| Compound | Symmetry | Case | Theory | Remark | Result |
|---|---|---|---|---|---|
| clean W(110) + 10.6 O/nm² | - | recoil ejection of W from the surface, kick along the outward normal to the W atom, which has 10 W-W and 3 W-O bonds to the surface and lies 1.16 Å below the highest atom, 0.85 nm² cell at 0 K | PBEsol on r2SCAN geometries | the same calculation in r2SCAN missed its lab check on differences between elements' cohesive energies; the free atom's calculated spin isn't the real one's | frozen-geometry removal energy E_rem of neutral W 13.78 eV |
| protonolysis reaction SiF2(CH3)2(g) + HF(g) → SiF3CH3(g) + CH4(g) | - | - | PBE0-D3(BJ)//ωB97X-D3(BJ) | - | enthalpy change of the reaction at 298 K -141.6 kJ/mol |
| Nb diffusion along the Σ7 (321)[-111] symmetric tilt grain boundary in bcc Mo | - | - | r2SCAN | this method missed its lab check; may depend on the cell's width | migration energy of the Nb interstitial or interstitialcy along [1-45] 3.14 eV |
| In-Ga-O in the amorphous phase (In:Ga at. ratio 3:1) | - | O atom (bonded to 4 In; 3.48 Å from the defect) at an O vacancy holding one H (charge -1; as H on metal; the missing O was bonded to 4 In; nearest metals In at 2.0 Å, In at 2.3 Å, In at 2.3 Å, In at 2.3 Å and In at 3.6 Å) | HSE06 on r2SCAN geometries | such values missed their lab check; a learned potential made the glass; it may ionize in a larger cell; metals trap two of the electrons, and in HSE06 such forms are almost never as stable as charge +1 | ¹⁷O quadrupole coupling C_Q (eQV_zz/h) -2.45 MHz |
| wurtzite AlN | - | Al-site Fe, charge 0, spin 5/2, about C3v symmetry, nucleus: Al with 4 N at 1.88 to 1.90 Å, 3.12 Å from the atom with the most spin, mean of 9 alike | r2SCAN on HSE06 geometries | - | ²⁷Al CQ 1.74 MHz; Voronoi spin population of the atom 0.011 electrons |
| the reaction CH3CHCH3* → CH3CCH3* + H* on Ni/Si-terminated NiSi(010) (axes b < a < c) | - | - | RPBE//rev-vdW-DF2 | not checked against measurements | ΔE of reaction with adsorbates at infinite separation 0.17 eV |
| wurtzite GaN | P63mc | Li on Ga's site next to Mg on Ga's site, in its lowest form at each charge | DD-r2SCAN | the pair may not be bound; not checked against measurements | triple acceptor level (2-/3-) above Ev 2.29 eV; rate of change with pressure of ET − EV for the (-2/-3) level 2 meV/GPa; d[EC − ε(-2/-3)]/dP 35 meV/GPa |
| gaseous Hf(vinyl)(OMe)3 | - | name: trimethoxo(vinyl)hafnium | binary-encounter-Bethe (BEB) theory on Hartree-Fock orbitals with an ωB97M-V threshold | not checked against measurements | ionization rate constant Kiz for Maxwellian electrons at Te = 2 eV 5e-16 m³/s |
| adsorbate-free monoclinic ZrO2(-111) surface | - | ordered monolayer of the carboxylic acid C7HF5O2 (R-COOH → RCOO* + H*, R = pentafluorophenyl, H* on a surface anion) | r2SCAN+rVV10 on rev-vdW-DF2 geometries | this kind of calculation missed its lab check | grafting density σ with the lower energy per molecule (tested at 2.25 and 3.38) 2.25 molecules/nm² |
| amorphous In-Ga-Zn oxide (In:Ga:Zn = 3:2:1) | - | In atom (bonded to 5 O; to 6 O without the defect; 3.88 Å from the defect) at an O vacancy holding two H (charge +2; as one H on metal and a hydroxyl; the missing O was bonded to 1 In, 1 Ga and 1 Zn; nearest metals Zn at 1.9 Å, Ga at 1.9 Å, In at 2.3 Å, Ga at 3.3 Å and In at 3.7 Å) | r2SCAN | not checked against measurements; a learned potential made the glass; without the cell's charged background, about 0.2 eV higher per unit of positive charge; with the core hole its sign may differ | In 1s XPS binding energy shift (initial-state approximation) referenced to the mean of all In sites in the defect-free film 0.42 eV; In 1s binding energy shift without final-state effects, relative to the same atom in the absence of the defect 0.39 eV |
| P on Mo's site in free-standing monolayer 2H-MoS2 | - | - | rev-vdW-DF2 | not checked against measurements | formation energy when neutral (from black P and bcc Mo) 5.17 eV |
| an extra Rh atom in amorphous AlN | - | mean over cells' lowest sites | r2SCAN+rVV10 on r2SCAN geometries | not checked against measurements; a learned potential made the glass; charge or spin leaves the guest in some cells | double donor level (2+/+) above Ev 0.03 eV |
| Ga-Zn-O in the amorphous phase (Ga:Zn at. ratio 5:1) | - | O atom (bonded to 2 Ga and 1 Zn; 2.74 Å from the defect) at interstitial H (charge +1; as a hydroxyl; nearest metals Ga at 2.4 Å, Ga at 2.4 Å, Ga at 2.4 Å, Ga at 2.5 Å and Ga at 2.9 Å) | r2SCAN | not checked against measurements; a learned potential made the glass; without the cell's charged background, about 0.2 eV higher per unit of positive charge; with the core hole its sign may differ | O 1s XPS binding energy shift (initial-state approximation) referenced to the mean of all O sites in the defect-free film 0.08 eV; O 1s binding energy shift without final-state effects, relative to the same atom in the absence of the defect 0.11 eV |
| the aqueous conversion of [Ti(NO3)(H2O)5]²⁺ (pentagonal bipyramidal, doublet, ligand bound by 2 O) to [Ti(NO3)(H2O)7]²⁺ (square antiprismatic, doublet, ligand bound by 1 O) | - | balanced by liquid water; ligand, in any protonation state: nitrate | ωB97M-V/SMD//B3LYP-D4 with no outer waters | not checked against measurements | standard Gibbs energy change (ΔG°, 25 °C) 40.2 kJ/mol |
| low quartz (SiO2) | - | interstitial Na complexed with Si-site Ge, charge 0, spin 1/2, about C1 symmetry, nucleus: O with 1 Si at 1.59 Å and 1 Ge at 1.82 Å, 1.82 Å from the atom with the most spin | r2SCAN on HSE06 geometries | this charge is never the stable one; the sign means little, as η is near 1 | ¹⁷O nuclear quadrupole coupling e²Qq/h -4.26 MHz |
| amorphous In-Ga-Zn oxide (In:Ga:Zn = 1:1:2) | - | Zn atom (bonded to 4 O; 3.84 Å from the defect) at an O vacancy holding one H (charge -1; as H on metal; the missing O was bonded to 1 In, 1 Ga and 2 Zn; nearest metals In at 2.0 Å, Zn at 2.0 Å, Zn at 2.1 Å, Ga at 2.2 Å and Zn at 3.4 Å) | HSE06 on r2SCAN geometries | such values missed their lab check; a learned potential made the glass; metals trap two of the electrons, and in HSE06 such forms are almost never as stable as charge +1 | C_Q (e²qQ/h) of ⁶⁷Zn 25.3 MHz |
| Ru(EtCp)2 adsorbed on hydroxylated bixbyite In2O3(111), with 3.4 bridging OH per nm² | - | coverage 0.56 per nm², intact | ωB97M-V//r2SCAN+rVV10 | not checked against measurements | adsorption energy (negative if bound) -1.28 eV |
| h-BN | - | B-site Si complexed with N-site O, at the measured lattice, charge -1, spin 1/2, about C1 symmetry, nucleus: O with 2 B at 1.39 to 1.40 Å, part of the defect, 2.37 Å from the atom with the most spin | HSE06 | this charge is never the stable one | ¹⁷O A-tensor eigenvalue of smallest magnitude -70.7 MHz; intermediate-magnitude principal value of the ¹⁷O hyperfine tensor -70.8 MHz; principal component of A(¹⁷O) with the largest absolute value -99.0 MHz; core-polarization contribution to the ¹⁷O isotropic hyperfine coupling constant 6.17 MHz |
| sapphire (Al2O3) | - | Al-site Ni, charge -2, spin 1/2, about C1 symmetry, nucleus: O with 3 Al at 1.79 to 1.88 Å and 1 Ni at 1.97 Å, 1.97 Å from the atom with the most spin | r2SCAN on HSE06 geometries | - | ¹⁷O nuclear quadrupole coupling e²Qq/h 1.70 MHz; Voronoi spin population of the atom 0.025 electrons |
| RhCl adsorbed on Rh(100) | - | - | rev-vdW-DF2 | - | minimum Rh(ads)-Rh(surf) bond distance 2.52 angstrom; Rh–Cl bond length in the adsorbate 2.19 angstrom |
| reconstructed bare β-Si3N4(0001) | - | one impact of a neutral 25 eV C atom, incident along the normal, on a line that passes 1.78 Å from N 0.8 Å below the top and 0.46 Å from Si 1.9 Å below the top, slab at 0 K | r2SCAN+rVV10 on r2SCAN geometries | not checked against measurements; one trajectory, not a mean | post-impact energy change, relaxed slab holding the C plus departed species at rest, referenced to the pristine slab plus free projectile -5.94 eV |
| gaseous RhOF2 | - | name: difluorooxorhodium | binary-encounter-Bethe (BEB) theory on G0W0 levels//ωB97X-D3(BJ) | not checked against measurements | total electron-impact ionization cross section at 100 eV 8.70 Å²; total electron-impact ionization cross section at 200 eV 7.83 Å²; total electron-impact ionization cross section at 500 eV 5.11 Å²; total electron-impact ionization cross section at 1000 eV 3.24 Å² |
| NiAl (CsCl-type) Σ7(321)[-111] STGB with Ti substituted for Ni | - | 1.09 solute atoms per nm² | r2SCAN + Landauer transport | this method missed its lab check on pure metals' clean boundaries; may not be converged | segregation-induced change in GB specific resistance 0.186 fΩ m²; RA product 0.925 fΩ m²; average probability of electron reflection 49.1 %; area-normalized Landauer conductance 0.5310 ×10¹⁵ S/m² |
| cubic diamond (C) | - | substitutional S atom complexed with a substitutional Mg atom, charge -1, spin 1/2, about Cs symmetry, nucleus: S with 3 C at 1.71 to 1.84 Å and 1 Mg at 2.12 Å, part of the defect and with the most spin | r2SCAN on HSE06 geometries | this charge is never the stable one; probably depends on the cell's size | Voronoi spin population of the atom 0.214 electrons |